r2SCAN gives intermetallic Mg3Cd3Bi4 in P-4m2, tetragonal a volume of 32.1 Å³/atom. r2SCAN+rVV10 gives TlMg4AsSe4 in R3m, rhombohedral a volume of 27.0 Å³/atom. r2SCAN+rVV10 predicts that rubidium samarium telluride (RbSmTe2) in R-3m, rhombohedral (remark: 4f moments left out) has a net moment of 0.00 μB/atom. the Bethe-Salpeter equation (on r2SCAN's bands) predicts that Si2O3F2 in I-42d, tetragonal has a binding energy of the lowest singlet exciton by the Bethe-Salpeter equation of 2.564 eV, a height of the first bright exciton above the lowest singlet of 707 meV, a separation of the lowest singlet from the first that isn't dark of 288 meV, a total oscillator strength of the first bright exciton of 0.19 per nm³, a best-polarised oscillator strength of the first bright exciton of 0.3 per nm³ and a height of the lowest singlet exciton above the lowest triplet of 264.2 meV. r2SCAN gives mercury palladium fluoride (HgPd2F6) in R3, rhombohedral a net moment of 0.00 μB/atom. PBE predicts that intermetallic Dy2MgPd2 in P4/mbm, tetragonal has a density of 8.33 g/cm³, an energy above competing phases of 4 meV/atom and a states at Fermi level of 0.73 per eV per atom. PBE gives CaAlTaO5 in C2/c a density of 5.24 g/cm³, an energy above competing phases of -6 meV/atom and a cohesive energy of 6.67 eV/atom. r2SCAN+rVV10 gives potassium nickel antimonide (KNi4Sb2) in R-3m, rhombohedral a volume of 18.7 Å³/atom.